Computed values

With WC, we obtain for trigonal Ga3Al3P5As (P3m1, trigonal) a hole effective mass (harmonic mean over directions) of 0.334 m0. With r2SCAN, we obtain for hexagonal Ta2GaB (P6_3/mmc, hexagonal) a heat of formation of -0.5 eV per atom. With r2SCAN, we obtain for CaAlAsO (P63mc) a unit-cell parameter a of 3.897 Å, a lattice parameter c of 11.28 Å, a D_calc of 3.537 g/cm3 and a ⟨d_NN⟩ of 2.076 Å. Experimentally, unstrained AlN (hexagonal) has a band gap of 6.2 eV (300 K, direct). With GLLB-SC, we obtain for AlN (Fm-3m) (-1.6% uniaxial strain along [111]) a calculated energy gap of 7.7 eV. With PET-OMAD-S (machine-learned potential), we obtain for orthorhombic Cs2HgClBr3 (Immm, orthorhombic) (ε_biax = +0.5% in the (100) plane) an energy difference ΔE with respect to the unstrained lattice of 0.197 meV per atom and a ⟨σ_∥⟩ (tension positive) of 0.168 GPa. Calculations on Nb3Mo3AgAl (Pmm2) with PET-OMat-S (machine-learned potential) yield a heat of formation of 0.1 eV per atom. In experiments on GaN (P63mc), the band gap is 3.44 eV (wurtzite, 300 K). With PBE0, we obtain for GaN a calculated energy gap of 3.9 eV. Calculations on monoclinic BaHBrCl (Pm, monoclinic) (ε_biax = -0.5% in the (001) plane) with WC yield an atomic volume of 25 A^3/atom. With WC, we obtain for tetragonal Hf2VRu (P4/mmm, tetragonal) (remark: not the ground state) a calculated energy gap of 0.0 eV. With r2SCAN, we obtain for cubic Ba6ZrSe8 (Fm-3m, cubic) a lowest q = 0 optical phonon frequency ν_opt (minus sign if imaginary) of 46.31 cm^-1, an average lattice thermal conductivity at 300 K of 2.051 W/m-K and an isotopically pure lattice thermal conductivity κ_pure at 300 K, averaged over x, y and z of 2.064 W/m-K. With PBEsol+SOC, we obtain for tetragonal ScRuCo2C (P4/mmm, tetragonal) (ε_biax = -2% in the (001) plane) a near-Fermi-level density of states (DOS, window half-width ≈ 0.2 eV) of 0.453 states/eV per atom, a largest atomic spin magnetic moment of 0.494 Bohr magnetons and a largest absolute orbital contribution to an atom's magnetic moment of 0.010 Bohr magnetons. With r2SCAN, we obtain for rhombohedral ordered Mg0.8Zn0.2O (R-3m, rhombohedral) a heat of formation of -2.7 eV per atom.